First-principles data

formula, system, method, remark, result
the reaction TiHI3* → TiI3* + H* on Al-terminated Al3Ti(110), -, RPBE//rev-vdW-DF2, this method puts whole depositions too far uphill, "energy change of the surface reaction, each species adsorbed on its own 0.31 eV"
otherwise H-covered Ge(001) with a (2×1) reconstruction, "reaction Cl* + H* → HCl(g) (recombinative desorption) at the two atoms of one dimer (Ge-Cl and Ge-H), 2.56 nm² cell", RPBE//r2SCAN+rVV10, not checked against measurements, reaction energy including product desorption 1.44 eV
elementary step Pt(CH2CHCH2)* + H* → CH3CHCH2* + Pt* on PtSi(011) with Si termination (axis order b < a < c), -, optB88-vdW//rev-vdW-DF2, this method puts whole depositions too far uphill, "energy change of the surface reaction, each species adsorbed on its own 0.33 eV"
bare Rh(111) surface, "reaction Me* + H* → CH4 (ligand's removal by adsorbed hydrogen; following CH4 → Me* + H*), 0.99 nm² cell", r2SCAN+rVV10, not checked against measurements; r2SCAN+rVV10's magnetism here may be an artefact; the reference surface isn't in its lowest form, reaction energy including product desorption 0.25 eV; pre-desorption reaction energy (to adsorbed products) 0.03 eV; desorption energy E_des (gaseous product) 0.22 eV
H-covered Si(111), "reaction H* + H* → H2(g) (recombinative desorption) at two neighbouring top atoms (Ge-H and Ge-H), 1.15 nm² cell", HSE06-D3(BJ)//r2SCAN+rVV10, not checked against measurements, reaction energy including product desorption 1.82 eV; pre-desorption reaction energy (to adsorbed products) 1.75 eV; desorption energy E_des (gaseous product) 0.07 eV
Re(0001) with 3.8 Cl per nm² on its terrace, "etch step *ReCl4 + *Cl → ReCl5(g) (the Re is an adatom, and takes Cl from the terrace), 1.05 nm² cell", rev-vdW-DF2//r2SCAN+rVV10, not checked against measurements; the open-shell product is less sure, ΔE to the separated products 5.52 eV; desorption energy of the product molecule 5.12 eV
a-Al2O3 slab with 7.2 surface OH per nm², "reaction O-H* + MoCl5 → O-MoCl4* + HCl at a full inhibitor layer of acetylacetone (enol) (bound by Hacac + OH* → C5H7O2* + H2O; 3.6 per nm²), less one molecule per cell,, 1.11 nm² cell", rev-vdW-DF2//r2SCAN+rVV10, "not checked against measurements; a product has no bond to the surface, and might desorb; a surface atom is drawn up, over an unknown barrier; one patch of a glass that a learned potential made; the slab has a lower form", "final-state energy with products adsorbed, relative to reactants at infinite separation -1.78 eV; ΔE_rxn (separated reactants → separated products) -1.43 eV"
reaction Sc(CH3NC(CH3)NCH2)Cp2* → ScCp2* + CH3NC(CH3)NCH2* on Al/Sc-terminated Al3Sc(111), -, RPBE//rev-vdW-DF2, this method puts whole depositions too far uphill, "energy change of the surface reaction, each species adsorbed on its own 0.15 eV"
Si(100)-(2×1):F with one F on each dimer atom, "etch step (*Ge)SiF3 → *GeF + SiF2(g) (SiF2 leaving; once the site has reacted with 2 F2; Ge in place of three of the site's Si neighbours), 1.18 nm² cell", HSE06-D3(BJ)//r2SCAN+rVV10 with a ωB97M-V cluster correction, r2SCAN+rVV10 missed its lab check on desorption, ΔE to the separated products 3.18 eV; desorption energy of the product molecule 0.57 eV
reaction Mo(C6H6)(CO)3* → Mo(cyclo[CCHCHCHCHCH])(CO)3* + H* on Mo(110), -, optB88-vdW//rev-vdW-DF2, this method puts whole depositions too far uphill, "energy change of the surface reaction, each species adsorbed on its own -0.12 eV"
the reaction Co(CH3NC(CH3)NCH2)(Me-amd)* → Co(Me-amd)* + CH3NC(CH3)NCH2* on Co(0001), "Me-amd: N,N'-dimethylacetamidinate", r2SCAN+rVV10//rev-vdW-DF2, this method puts whole depositions too far uphill; its magnetic state may differ from rev-vdW-DF2's, "energy change of the surface reaction, each species adsorbed on its own -0.26 eV"
CH2CC_ads → CHCC_ads + H_ads on silicon-terminated CoSi2(111), -, rev-vdW-DF2, not checked against measurements, "energy change of the surface reaction, each species adsorbed on its own 0.26 eV"
low-cristobalite SiO2(101) carrying 4.9 single silanol (≡Si–OH) sites per nm², "etch step (*O)3ZrF + HF(g) → (*O)2ZrF2···*OH (HF adding across the Zr-O back bond; Zr in place of the reacting Si atom), 1.63 nm² cell", rev-vdW-DF2//r2SCAN+rVV10, not checked against measurements, E_rxn (product minus isolated reactants) -0.79 eV; reaction energy from separated reactants to product at the most favorable site found -1.26 eV
SiHCl3* → SiCl3* + H* on Ru(0001), -, r2SCAN+rVV10//rev-vdW-DF2, not checked against measurements, "energy change of the surface reaction, each species adsorbed on its own -2.19 eV"
reaction Ta((CH3)3CN)(N(CH3)2)(NH2)* → Ta((CH3)3CN)(N(CH3)2)(NH)* + H* on N-terminated ε-TaN(10-11), -, optB88-vdW//rev-vdW-DF2, this method puts whole depositions too far uphill, "energy change of the surface reaction, each species adsorbed on its own -1.01 eV"
reaction Al(N(CH3)2)(Cp)* → Al(Cp)* + N(CH3)2* on Al-terminated RuAl(100), -, RPBE//rev-vdW-DF2, this method puts whole depositions too far uphill, "energy change of the surface reaction, each species adsorbed on its own 0.37 eV"